Simulation summary

r2SCAN gives an O atom (bonded to 1 In and 2 Ga; 3.57 Å from the defect) at an O vacancy (charge +2; the missing O was bonded to 1 In and 2 Ga; nearest metals Ga at 2.1 Å, In at 2.1 Å, Ga at 2.6 Å, Ga at 3.0 Å and In at 3.5 Å) in amorphous In-Ga-Zn-O (In:Ga:Zn = 1:4:1) (remark: such values missed their lab check; a learned potential made the glass) a ¹⁷O quadrupolar coupling constant C_Q of 4.55 MHz and an EFG asymmetry parameter η of 0.69.

LAK on r2SCAN geometries predicts that an O atom (bonded to 1 In, 1 Ga and 2 Zn; 3.89 Å from the defect) at an O vacancy with one H 3.6 Å away (charge -1; as H on metal; the missing O was bonded to 4 Zn; the metals nearest to the vacant site are Zn at 1.6 Å, In at 1.6 Å, Zn at 1.9 Å, Zn at 3.3 Å and Zn at 3.5 Å) in amorphous In-Ga-Zn-O (In:Ga:Zn = 1:3:6) (remark: such values missed their lab check; a learned potential made the glass; metals trap two of the electrons, and in HSE06 such forms are almost never as stable as charge +1) has a ¹⁷O quadrupolar coupling constant C_Q of -3.15 MHz.

HSE06 on r2SCAN geometries gives an O atom (bonded to 2 In and 1 Ga at 1.83 to 2.33 Å) in amorphous In-Ga-Zn-O (In:Ga:Zn = 2:3:1) (quenched, defect-free, sample ID 4) (remark: such values missed their lab check; a learned potential made the glass) a ¹⁷O quadrupolar coupling constant C_Q of 4.67 MHz.

r2SCAN gives an O atom (bonded to 1 In and 3 Zn; 2.68 Å from the defect) at interstitial H (charge +1; as a hydroxyl; nearest metals Zn at 2.4 Å, Zn at 2.5 Å, Zn at 2.5 Å, Zn at 2.6 Å and Zn at 2.6 Å) in amorphous In-Zn oxide (In:Zn = 1:5) (remark: such values missed their lab check; a learned potential made the glass; includes a lasting rearrangement of the glass) a ¹⁷O quadrupolar coupling constant C_Q of 4.30 MHz and an EFG asymmetry parameter η of 0.44.